Computed values

With DFT (PBEsol), we obtain for rhombohedral NaO$_2$Ti in R3m a density of states within about 0.4 eV of the Fermi level of 0.459 states/eV per atom.
Calculations on Sn substituting for W (next to 3 Ge and 7 Si) in W2Mo2Ge3Si5 in Amm2 (16.7% Sn) with DFT (r2SCAN) yield a density of states within about 0.4 eV of the Fermi level of 0.260 states/eV per atom.
Calculations on cubic AlCoCu in F$\bar{4}$3m with DFT (PBEsol) yield a density of states within about 0.4 eV of the Fermi level of 1.121 states/eV per atom and a spin polarisation near the Fermi level of -44.66 %.
Calculations on Ni-site Fe ($\mathrm{Fe_{Ni}}$) in rhombohedral Al$_3$CuNiPt in R3m (1/4 substitution) with DFT (PBEsol) yield a density of states within about 0.4 eV of the Fermi level of 0.551 states/eV per atom, a spin polarisation near the Fermi level of -17.40 %, a net spin moment of the cell of 2.974 μB and a largest spin moment on one atom of 2.740 μB.
Calculations on orthorhombic B$_4$Co$_4$Fe$_3$Mn in Amm2 with DFT (r2SCAN) yield a density of states within about 0.4 eV of the Fermi level of 0.625 states/eV per atom, a spin polarisation near the Fermi level of -33.87 % and a largest spin moment on one atom of 2.373 μB.
With DFT (PBEsol), we obtain for tetragonal ordered Ge$_{0.75}$Sn$_{0.25}$ in P$\bar{4}$m2 a density of states within about 0.4 eV of the Fermi level of 0.082 states/eV per atom.
Calculations on Pd-site Au ($\mathrm{Au_{Pd}}$) in hexagonal Co$_2$Pd in P$\bar{6}$m2 (with 25% gold) with DFT (PBEsol) yield a density of states within about 0.4 eV of the Fermi level of 1.052 states/eV per atom, a spin polarisation near the Fermi level of -65.56 %, a net spin moment of the cell of 14.57 μB and a largest spin moment on one atom of 1.895 μB.
With DFT (PBEsol), we obtain for Bi substituting for Ge (next to 2 Ge, 2 Ni and 4 Pd) in PdNiGeSi in Pm (1 in 8) a density of states within about 0.4 eV of the Fermi level of 0.317 states/eV per atom.
Calculations on orthorhombic Al$_5$Ta$_3$ in Pmmm with DFT (PBEsol) yield a density of states within about 0.4 eV of the Fermi level of 0.497 states/eV per atom.
With DFT (r2SCAN), we obtain for As-site Sb ($\mathrm{Sb_{As}}$) (next to 3 Hf and 3 Zr) in hexagonal ordered Hf$_{0.5}$Zr$_{0.5}$As in P$\bar{6}$m2 (with 25% antimony) a density of states within about 0.4 eV of the Fermi level of 0.472 states/eV per atom.
With DFT (PBEsol), we obtain for Bi substituting for Se in a sheet of SnPtS2Se2 (25% Bi) (remark: doubtful) a density of states within about 0.4 eV of the Fermi level of 0.271 states/eV per atom.
With GFN1-xTB (tight binding), we obtain for Se-site Sb ($\mathrm{Sb_{Se}}$) in a sheet of PtSe$_2$ (with 4.17% antimony) a density of states within about 0.4 eV of the Fermi level of 0.179 states/eV per atom.
With DFT (r2SCAN), we obtain for neutral interstitial H ($\mathrm{H_{i}}$) in monoclinic ordered Si$_{2.5}$Ge$_{0.5}$C$_2$ in Cm (cell size N$_{atoms}$ = 30) a density of states within about 0.4 eV of the Fermi level of 0.048 states/eV per atom.
Calculations on Mo substituting for Ta in TaVC2 in R-3m (1 in 7) with DFT (PBE) yield a density of states within about 0.4 eV of the Fermi level of 0.420 states/eV per atom.
With PBE+SOC, we obtain for W-site Nb ($\mathrm{Nb_{W}}$) in tetragonal MoTaW in I4mm (with 20% niobium) a density of states within about 0.4 eV of the Fermi level of 0.514 states/eV per atom.
With DFT (PBE), we obtain for CHf$_2$In MAX phase in P6$_3$/mmc ((0001) biaxial strain ε$_∥$ = +1.5%, ordered-cell indexing) a density of states within about 0.4 eV of the Fermi level of 0.282 states/eV per atom.